Computed values

Q: What does BLYP give for TiTa2Si2 [P4/mbm]?
A: The volume is 16.2 Å³ per atom.

Q: What does MS2 give for SrRuZn [P-6m2, no. 187]?
A: The volume is 22.5 Å³ per atom.

Task: estimate the PET-OMAD-S (machine-learned potential) result for D022-TiGa3.
Answer: shear modulus (VRH average) 67.97 GPa, modulus of elasticity (Hill average) 167.7 GPa, C11 186.7 GPa, C12 95.04 GPa, C13 46.35 GPa and C33 197.0 GPa

Q: What does SevenNet-l3i5 (machine-learned potential) give for YCuSn [P63mc]?
A: The ΔEf is -0.62 eV atom⁻¹.

Q: What does GGA-PBEsol give for PdAlSn [F-43m, no. 216]?
A: The DOS within ~0.4 eV of EF is 0.324 states/eV per atom, the highest zone-center phonon frequency of the computed cell is 235.9 1/cm and the formation energy referenced to the Fm-3m phases of PdAl2 and PdSn2 is 0.614 meV/atom.

When VPt3 (Cu3Au type, Pm-3m) is measured, the saturation moment per atom is 0.0253 μB (atomically ordered).
Task: estimate the AM05 result for VPt3 [Fmmm, no. 69].
Answer: net spin moment 0.13 μB/atom

Task: estimate the HSE12s result for CaZrSb [P4/nmm].
Answer: DOS within ~0.2 eV of EF 0.261 states/eV per atom

Q: What does vdW-DF3-opt2 give for alpha-TiAu (applied [110]–[001] shear of +3.38%)?
A: The lowest optical-branch frequency at the BZ center (negative for an imaginary mode) is 97.97 1/cm.